DFT results

NaCrN2 [I-42d], +1.6% biaxial strain in the (001) plane by r2SCAN → net spin moment 0.25 μ_B/atom
Co4AgCu3 [I4/mmm], +1.6% uniaxial strain along [001] by optB86b-vdW → net spin moment 0.86 μ_B/atom